DFT results

When the (11-20) surface plane of trigonal In2AlAs2Sb (space group P3m1, trigonal) (6.5 Å film) is calculated with GGA-PBE, the calculated direct gap E_g,dir is 0.492 eV.
When Cd substituting for Al (next to 3 Ag, 6 Al, 4 Co and 1 Ru) in Ru2Co3AgAl6 (space group P-3m1) (5.56% Cd) is calculated with GGA-PBE, the a is 4.201 Å, the c-axis lattice parameter is 10.43 Å, the doped-site bond distance d_avg, averaged over the 14 nearest neighbours is 2.842 Å and the volume change per atom is 1.507 %.
When the (11-20) surface plane of trigonal MgZn3O4 (space group P3m1, trigonal) (6.6 Å film) is calculated with PET-MAD-S 1.6 (machine-learned potential), the γ_surf is 1.25 J/m2.
We ran r2SCAN meta-GGA on orthorhombic La2Zn6SnGe2 (space group Amm2, orthorhombic) and found that its ρ_calc is 7.021 g/cm³, its average distance from each atom to its closest neighbor is 2.672 Å, its a is 4.205 Å, its cell parameter along the b axis is 13.47 Å, its c-axis lattice parameter is 7.802 Å and its mean interatomic distance between germanium and its 5 nearest neighbouring atoms is 2.587 Å.